{"formula": "the reaction CH3C(C)C(C)(CH3)O* → CH3C(C)C(CH3)O* + C* on Ru(0001)", "xc": "r²SCAN+rVV10//rev-vdW-DF2", "remark": "not checked against measurements", "reaction energy with each species adsorbed separately [eV]": -0.65}